Within r2SCAN meta-GGA, RbInF₄·2H₂O (C2/c) is found to have a gap slope with pressure of 48.2 meV/GPa, a calculated gap slope with log volume of -1.06 eV, a calculated least direct gap slope with log volume of -1.52 eV and a hydrostatic bulk modulus of 21.9 GPa.
NaPbYCl6 (P-31c) was studied in r2SCAN shifted to the HSE06 gap + SOC, where its onset of direct absorption at 1 per μm equals 4.28 eV, its calculated onset above band gap equals 0.08 eV, its onset of direct absorption at 10 per μm equals 4.52 eV, its direct absorption at 589 nm equals 0.00 per μm and its efficiency of an ideal solar cell 0.5 μm thick by direct absorption equals 0.0 %.
Within HSE06 hybrid DFT, Cs₃Ca₂PuO₆ (C2/m) is found to have a calculated band gap of 2.81 eV.
SnSO₄ (P1̄) was studied in r2SCAN+rVV10, where its field gradient Vzz (Sn) equals -16.4 ×10²¹ V/m², its field gradient's asymmetry (Sn) equals 0.15, its field gradient Vzz (S) equals -1.51 ×10²¹ V/m², its field gradient's asymmetry (S) equals 0.62, its quadrupole coupling size (S) equals 2.53 MHz and its highest NQR line (S) equals 1.35 MHz.
Within r2SCAN+rVV10, SrCa2Se3 (Immm) is found to have a quadrupole coupling size (Ca) of 0.486 MHz and a highest NQR line (Ca) of 0.102 MHz.
Within r2SCAN meta-GGA, Ba₂BiIrO₆ (P1̄) is found to have a bulk modulus of 137 GPa.
Within r2SCAN meta-GGA, Y₂AuZn₃ (Fmmm) is found to have a volume of 20.2 Å³ per atom.
Within r2SCAN meta-GGA, Sr₂AlS₈O₂₈ (P2₁/c) is found to have a nearest neighbours (S–O) of 1.43 Å, a nearest neighbours (Al–O) of 1.88 Å and a nearest neighbours (Sr–O) of 2.51 Å.
Ca₂MnSbO₆ (P2₁/m) was studied in r2SCAN+U, where its gap slope with pressure equals -20.9 meV/GPa, its calculated gap slope with log volume equals 3.11 eV, its calculated least direct gap slope with log volume equals 3.00 eV, its log moment slope with log volume equals 0.24 and its hydrostatic bulk modulus equals 148 GPa.
Within r2SCAN meta-GGA, VFe₂Rh (P4/mmm) is found to have an elastic constant (C11) of 205 GPa, an elastic constant (C12) of 159 GPa, an elastic constant (C13) of 169 GPa, an elastic constant (C33) of 231 GPa, an elastic constant (C44) of 102 GPa and an elastic constant (C66) of 75.1 GPa.
Within r2SCAN meta-GGA, La₂Al₃Si₂ (C2/m) is found to have a unscreened plasma energy of free electrons of 3.96 eV, a least unscreened plasma energy over polarisations of 3.39 eV, a lowest plasmon of 14.06 eV, a sunlight absorbed by an opaque piece of 39 %, a daylight through a 10 nm film of 17 % and a width of hyperbolic range of 0.00 eV.
Within r2SCAN meta-GGA, Ba₂MgIn (Cmcm) is found to have a magnetisation of 0.043 T and a spin polarisation at Fermi level of 30 %.